Computed values

Cl-covered Si(001)-2×1 with rebonded SB steps, reaction Si2H6(g) + Cl* → SiH3* + SiH3Cl(g) (exchange with a surface group; the two bonds swap partners) at a surface Si atom that is rebonded to a step, 4.73 nm² cell | HSE06-D3(BJ)//r²SCAN+rVV10 with a CCSD(T) cluster correction (remark: not checked against measurements) | activation barrier (from the adsorbed state) 2.48 eV | transition-state energy (relative to the separated reactants) 2.11 eV
amorphous SiO2 surface with an OH density of 4.1 nm⁻², reaction O-SiH2(NEt2)* → O-SiH3* + EtN=CHMe (β-hydride elimination; following O-H* + SiH2(NEt2)2 → O-SiH2(NEt2)* + HNEt2; the grafted Si is bonded to one O of the surface), 1.45 nm² slab cell | r²SCAN+rVV10 (remark: not checked against measurements; one patch of a glass that a learned potential made) | activation barrier 2.71 eV | reverse barrier (from the adsorbed products) 1.32 eV
clean TiN(100) surface, reaction C2H3O2* → C2H3O* + O* at a full inhibitor layer of acetic acid (bound by AcOH → C2H3O2* + ½ H2; 5.6 per nm²), lateral cell area: 1.78 nm² | r²SCAN+rVV10 (remark: this method missed its lab check on layers' densities and losses) | activation barrier 2.25 eV
W(110) bearing 5.3 terrace Cl per nm², etch step *WO2Cl + *Cl → WO2Cl2(g) (the W is an adatom, and takes Cl from the terrace), lateral cell area of 1.13 nm² | rev-vdW-DF2//r²SCAN+rVV10 (remark: not checked against measurements; a higher saddle may lie on the way) | activation barrier 1.01 eV | reverse barrier (from the adsorbed products) 0.10 eV | overall barrier (largest rise from any state to a later one, desorption included) 4.00 eV